ωB97M-V/SMD//B3LYP-D4 with no outer waters predicts that the aqueous equilibrium [Sn(H2O)5]²⁺ + NH3 ⇌ [Sn(NH3)(H2O)5]²⁺ (remark: this method missed its lab check; the method's mean absolute error on like measurements is 8.1 log units) has a log10 of the association constant at 25 °C of 5.1 and a ΔG°_rxn(25 °C) of -29.2 kJ/mol.

LC-ωPBE-D3(BJ)/SMD//B3LYP-D4 predicts that the aqueous cleavage of the Si-O bond of Si(OH)3-OZr(OH)3 (a cluster model of a silicate of Zr) by OH⁻ (3 further explicit waters, etchant at 1 mol/L, associative path) (remark: this method missed its lab check; in ωB97M-V/SMD it lies below a neighboring minimum, so is no barrier from that side; includes the metal's uptake of water; the metal may hold too few waters; forms with a further bridge, which can be much lower, were left out) has a ΔG of TS2 vs. separated reactants (H transfer, 25 °C) of -0.2 kJ/mol.

rev-vdW-DF2 gives an adlayer of SiCl on Rh(111) (1.01 nm² cell) (remark: at best metastable in rev-vdW-DF2; may be far too high, as forms that rebuild the surface were set aside) a work function at an adsorbate density of 10.9 nm⁻² of 5.26 eV and an average QTAIM (Bader) charge per adsorbate at 10.9 nm⁻² of 0.65 e.

r2SCAN+rVV10//rev-vdW-DF2 predicts that the reaction W((CH3)3CN)2* → W((CH3)3CN)* + (CH3)3CN* on Si-terminated tetragonal WSi2(112) (remark: the same calculation in rev-vdW-DF2 missed its lab check; a much lower path may exist) has an E<sub>TS</sub> − E<sub>IS</sub>, with the adsorbed reactant as initial state of 1.89 eV.

HSE06 gives carbon in an interstitial position (C<sub>i</sub>) in monoclinic ZrO<sub>2</sub> (charge +1, spin 1/2, about C1 symmetry, nucleus: Zr with 7 O at 2.08 to 2.24 Å and 1 C at 2.39 Å, 2.39 Å from the atom with the most spin) (remark: this charge is never the stable one; the isotropic part lacks core polarization) a Zr-91 spin-dipolar hyperfine constant A<sub>dip</sub> (A∥ = A<sub>iso</sub> + 2A_dip) of -5.65 MHz.

r2SCAN predicts that Co substituting for Ru at the metastable form of the coincidence interface of RuAl(110) with O-terminated α-quartz SiO2(0001) (substitutional on Ru (0.6 Å from the interface plane, one solute per 1.26 nm²), 10:6 commensurate cells, misorientation 0°, SiO<sub>2</sub> strains 1.1% and -1%) (remark: not checked against measurements; an idealized interface, with no sites tried inside the SiO2; the partner has distorted; the clean interface may be only metastable; the host has moments that may be an artifact; the interface was relaxed in a higher electronic state) has a segregation energy from substitutional solution in the RuAl bulk (negative when the solute is bound) of -0.84 eV.

ωB97M-V//PBE0-D3(BJ) gives the gas-phase reaction ZrCl3(OiPr) → ZrCl2(OiPr) + Cl (remark: not checked against measurements) a reaction enthalpy for bond cleavage at 298 K of 486.3 kJ/mol, a reaction Gibbs free energy at 298 K and 1 bar of 445 kJ/mol, a reaction Gibbs free energy at 500 K and 1 bar of 416 kJ/mol and a reaction Gibbs free energy at 700 K and 1 bar of 387 kJ/mol.

rev-vdW-DF2 gives cyclo[C(CH(CH<sub>3</sub>)<sub>2</sub>)CH<sub>2</sub>CH<sub>2</sub>CH(CH<sub>3</sub>)CH<sub>2</sub>CH<sub>2</sub>](ads) → cyclo[C(CH(CH<sub>3</sub>)<sub>2</sub>)CH<sub>2</sub>CH<sub>2</sub>CH(CH<sub>3</sub>)CH<sub>2</sub>CH](ads) + H(ads) on Ru(10-15) a r(C···H) of the scissile bond in the transition structure of 1.43 Å, an imaginary frequency of the transition state (magnitude, rigid slab) of 609 cm-1, a q<sub>ads</sub>(TS), net Bader charge of -0.12 e and a ZPE correction to E<sub>a</sub>,fwd of -0.09 eV.

B2GP-PLYP-D3(BJ)//ωB97X-D3(BJ) predicts that the ionizing collision of an electron with a free C<sub>2</sub>F<sub>3</sub>I molecule producing CF<sub>2</sub>CI + F⁺ + 2e (parent molecule: trifluoroiodoethylene) (remark: this method's mean absolute error is over its lab check's limit) has a minimum energy thermochemically required for the reaction at 0 K of 22.20 eV.

LC-ωPBE-D3(BJ)/SMD//B3LYP-D4 with no outer waters gives the aqueous conversion of [In(C2H5O7P2)(OH)(H2O)3]⁻ (octahedral, singlet, ligand bound by 2 phosphoryl O, protonated at alcohol O and phosphoryl O) to [In(C2H6O7P2)(OH)2(H2O)3]⁻ (pentagonal bipyramidal, singlet, ligand bound by 2 phosphoryl O, protonated at alcohol O and phosphoryl O ×2) (balanced by liquid water; ligand, in any protonation state: 1-hydroxyethane-1,1-diphosphonate) (remark: not checked against measurements) a ΔG⦵ at 25 °C of 42.3 kJ/mol.

r2SCAN-D4//PBE0-D3(BJ) gives the gas-phase reaction AsMe2(NEtMe) → AsMe2 + NEtMe (remark: not checked against measurements) a reaction enthalpy for bond cleavage at 298 K of 209.8 kJ/mol.

rev-vdW-DF2 predicts that Ru(EtCp)2 adsorbed on bare Ti(0001) (adsorbed as the whole molecule, 0.84 per square nanometre) (remark: the program warned about an electronic state; partly dissociated, with a bond stretched by over 18%; at best metastable, as a reacted form is lower in r2SCAN+rVV10) has a closest bonding distance of adsorbate Ru to surface Ti of 2.60 Å.

r2SCAN predicts that a Ga atom (bonded to 5 O at 1.80 to 2.34 Å) in amorphous phase of In-Ga-Zn-O with 1:3:6 cation stoichiometry (sample 1, generated by quenching, no defect introduced) (remark: such values missed their lab check; a learned potential made the glass) has a ⁷¹Ga C_Q of 23.4 MHz and an EFG asymmetry parameter η of 0.17.

r2SCAN gives an O atom (bonded to 4 In; 3.32 Å from the defect) at interstitial H (charge +1; as a hydroxyl; nearest metals In at 2.5 Å, In at 2.6 Å, In at 2.8 Å, In at 2.9 Å and In at 2.9 Å) in a-InGaO (In:Ga = 3:1) (remark: such values missed their lab check; a learned potential made the glass; the sign means little, as η is near 1) a ¹⁷O C_Q of 1.82 MHz and an EFG asymmetry parameter η of 0.98.

HISS gives a Si dangling bond (backed by two Si and one O) near the interface of Al2O3/SiO2 on Si(001) (0.5 Å into the Si from interface 4, the lower (001) face of Si against SiO2) (remark: one site in one model; one charge is only metastable; the same calculation in HSE06 failed its lab check) a 0/-1 trap level above the silicon valence band edge of 1.67 eV.

harmonic transition-state theory on optB88-vdW//rev-vdW-DF2 predicts that the reaction Al(CH3)2Cl* → Al(CH3)Cl* + CH3* on Al-terminated θ-CuAl2(001) precovered with 6.8 CH3 per nm² (1.46 nm² cell) (remark: the same calculation in rev-vdW-DF2 missed its lab check on clean surfaces' barriers; the surface itself rearranges; the layer rearranges into a higher form than its reference, and a lower one may exist; may be too fast, as any rise to the separated fragments isn't counted) has a log10 of the rate constant of the forward reaction in s⁻¹ at 200 °C of -5.3, a log10 of the rate constant of the forward reaction in s⁻¹ at 300 °C of -2.6, a log10 of the rate constant of the forward reaction in s⁻¹ at 400 °C of -0.7 and a log10(s<sub>r</sub>) at 300 °C, with s<sub>r</sub> the reactive sticking coefficient without blocking by the layer of -14.0.